DFT results

DFT (PBEsol) gives BaSrTi₂O₆ (#44) (+1.5% biaxial strain in the (001) plane) a largest Ba–ligand distance in the first coordination shell of 2.841 Å and a relative change in the (001) interplanar spacing of -0.778 %.
DFT (PBE) gives BaTiO₃ (#38) (-1.6% uniaxial strain along [100]) a largest Ba–ligand distance in the first coordination shell of 3.131 Å and a mean transverse normal strain of 0.891 %.
r2SCAN meta-GGA predicts that Ba2ScTaO6 (Pmm2) (-3% uniaxial strain along [100]) has a largest Ba–ligand distance in the first coordination shell of 3.153 Å and a mean transverse normal strain of 0.904 %.
r2SCAN meta-GGA gives Ba₂SrTi₃O₉ (#65) (-2.4% uniaxial strain along [100]) a largest Ba–ligand distance in the first coordination shell of 2.871 Å and a mean transverse normal strain of 0.574 %.
DFT (PBE) gives BaSrRu₂O₆ (#44) (+0.5% biaxial strain in the (001) plane) a largest Ba–ligand distance in the first coordination shell of 3.028 Å and a relative change in the (001) interplanar spacing of -0.416 %.
DFT (PBE) predicts that BaCaTi2O6 (Amm2) (+1% biaxial strain in the (001) plane) has a largest Ba–ligand distance in the first coordination shell of 2.959 Å and a relative change in the (001) interplanar spacing of -0.597 %.
DFT (PBE) gives BaZrAl₄Ge₄ (#10) (-0.5% biaxial strain in the (001) plane) a largest Ba–ligand distance in the first coordination shell of 3.680 Å and a relative change in the (001) interplanar spacing of 0.612 %.
DFT (PBEsol) predicts that BaPbTi2O6 (Amm2) (-0.8% uniaxial strain along [001]) has a largest Ba–ligand distance in the first coordination shell of 2.889 Å and a mean transverse normal strain of 0.122 %.
r2SCAN meta-GGA predicts that BaTeF6 (Fdd2) (+2% uniaxial strain along [010]) has a largest Ba–ligand distance in the first coordination shell of 3.096 Å and a mean transverse normal strain of -0.430 %.
DFT (PBEsol) gives Ba₂Bi₂O₂Se₃ (#12) (+1.5% uniaxial strain along [010]) a largest Ba–ligand distance in the first coordination shell of 2.624 Å and a mean transverse normal strain of -0.433 %.
DFT (PBE) gives Ba₃SrBi₂ (#71) a largest Ba–ligand distance in the first coordination shell of 4.664 Å.
r2SCAN meta-GGA predicts that Ba₃Ti₂SnO₉ (#65) (+1.2% uniaxial strain along [100]) has a largest Ba–ligand distance in the first coordination shell of 2.897 Å and a mean transverse normal strain of -0.267 %.
r2SCAN meta-GGA gives Ba₂LaCu₂TlO₇ (#25) (-0.5% uniaxial strain along [001]) a largest Ba–ligand distance in the first coordination shell of 2.924 Å and a mean transverse normal strain of 0.155 %.
DFT (PBEsol) gives BaSrHfTiO₆ (#47) (-1% biaxial strain in the (100) plane) a largest Ba–ligand distance in the first coordination shell of 2.867 Å and a relative change in the (100) interplanar spacing of 0.552 %.
DFT (PBEsol) gives Ba2CaNb3O9 (Cmmm) (+1% uniaxial strain along [100]) a largest Ba–ligand distance in the first coordination shell of 2.915 Å and a mean transverse normal strain of -0.311 %.